ThRu3Si2 (P6/mmm) by r2SCAN, from the optical spectrum -> free-carrier plasma energy 4.68 eV
Zr4HCl4 (No. 160) by r2SCAN, from the optical spectrum -> free-carrier plasma energy 2.19 eV
V2RuSi (F-43m) by r2SCAN, from the optical spectrum -> free-carrier plasma energy 3.34 eV
Li21Nb3Rh2Te4 (P4/nmm), wavelength: 633, thickness: 10 by r2SCAN, from the optical spectrum -> free-carrier plasma energy 2.65 eV
Na8Pd3As (R3m) by r2SCAN, from the optical spectrum -> free-carrier plasma energy 2.63 eV
HgTi2Si2N5 (No. 166) by r2SCAN+rVV10, from the optical spectrum -> free-carrier plasma energy 4.37 eV
ZnAl (No. 194) by r2SCAN, from the optical spectrum -> free-carrier plasma energy 9.33 eV
BaMgBiAs (No. 139) by r2SCAN+rVV10, from the optical spectrum -> free-carrier plasma energy 3.54 eV
SrAu3Ge (No. 129) by r2SCAN, from the optical spectrum -> free-carrier plasma energy 5.20 eV
Lu2TlC (No. 194) by r2SCAN, from the optical spectrum -> free-carrier plasma energy 3.50 eV
Sc3NiC4 (Immm), wavelength: 550, thickness: 10 by r2SCAN, from the optical spectrum -> free-carrier plasma energy 2.65 eV
barium azide (No. 176) by r2SCAN, from the optical spectrum -> free-carrier plasma energy 0.87 eV
Nb2Ga7C (R-3m), wavelength: 532, thickness: 10 by PBEsol, from the optical spectrum -> free-carrier plasma energy 6.18 eV
Sc2HfAs2Te (P63/mmc) by r2SCAN, from the optical spectrum -> free-carrier plasma energy 2.61 eV
LuPt2Ga2 (No. 139) by r2SCAN, from the optical spectrum -> free-carrier plasma energy 6.35 eV
Li2Cd2In (No. 166) by r2SCAN, from the optical spectrum -> free-carrier plasma energy 7.20 eV
LuPtSi (No. 187), wavelength: 633, thickness: 10 by PBEsol, from the optical spectrum -> free-carrier plasma energy 5.35 eV
Li2AlSi3 (No. 115) by r2SCAN, from the optical spectrum -> free-carrier plasma energy 4.67 eV
LiMgNiGe (No. 216) by r2SCAN, from the optical spectrum -> free-carrier plasma energy 6.00 eV
CaAu2 (No. 139), wavelength: 633, thickness: 10 by PBEsol, from the optical spectrum -> free-carrier plasma energy 4.91 eV
silver(II) oxide (No. 131), wavelength: 633, thickness: 200 by PBEsol, from the optical spectrum -> free-carrier plasma energy 3.41 eV
SrMg7P (I4mm) by r2SCAN, from the optical spectrum -> free-carrier plasma energy 4.45 eV
ordered AuGa0.5Al1.5 (No. 224), wavelength: 633, thickness: 10 by PBEsol, from the optical spectrum -> free-carrier plasma energy 7.44 eV
MgGe2 (No. 63) by r2SCAN, from the optical spectrum -> free-carrier plasma energy 7.63 eV
Sr2C6P (No. 187) by r2SCAN+rVV10, from the optical spectrum -> free-carrier plasma energy 3.77 eV
KNbO2F (P4/mmm) by r2SCAN+rVV10, from the optical spectrum -> free-carrier plasma energy 3.68 eV
Pt3Sb (No. 139) by r2SCAN, from the optical spectrum -> free-carrier plasma energy 2.09 eV
Mg2Ir5GaB2 (P4/mbm) by r2SCAN, from the optical spectrum -> free-carrier plasma energy 4.66 eV
BaAgSn (No. 194) by r2SCAN+rVV10, from the optical spectrum -> free-carrier plasma energy 3.86 eV
NiBeSi (F-43m) by r2SCAN, from the optical spectrum -> free-carrier plasma energy 8.75 eV
W4Mo (I4/m), wavelength: 633, thickness: 10 by r2SCAN, from the optical spectrum -> free-carrier plasma energy 7.34 eV
MgIrAl2 (Cmcm), wavelength: 532, thickness: 10 by PBEsol, from the optical spectrum -> free-carrier plasma energy 5.34 eV